compound  case  functional  remark  quadrupole coupling C_Q of ¹¹⁵In [MHz]  field-gradient asymmetry η
low-density a-InGaZnO$_4$ (ρ = 4.75 g/cm³)  In atom (bonded to 5 O at 2.04 to 2.20 Å), defect-free, melt-quenched sample 6  r2SCAN  such values missed their lab check, which had only other elements; a learned potential made the glass  -153  0.40